Calculated properties

Q: What does GGA-PBEsol give for zinc silicon phosphide (#33) ([100] axis strained uniaxially by -1.5%)?
A: The cell volume per atom is 18.6 Å3/atom.